Computed values

LaYTa2O8 in P2 / HSE06 / shortest center-to-vertex distance in the Y coordination polyhedron 2.284 Å / longest Y bond length in the first coordination shell 2.647 Å
BiYSr2O2Te3 in Cm / HSE06 / shortest center-to-vertex distance in the Y coordination polyhedron 2.032 Å / longest Y bond length in the first coordination shell 2.032 Å
YZnSn in P63/mmc, +1% biaxial strain in the (0001) plane, other dimensions held / r²SCAN (remark: doubtful: the k-mesh, or the interpolation on it, may be too coarse) / shortest center-to-vertex distance in the Y coordination polyhedron 3.254 Å / longest Y bond length in the first coordination shell 3.254 Å
Y2NiZn in P21/m / r²SCAN / shortest center-to-vertex distance in the Y coordination polyhedron 2.756 Å / longest Y bond length in the first coordination shell 3.127 Å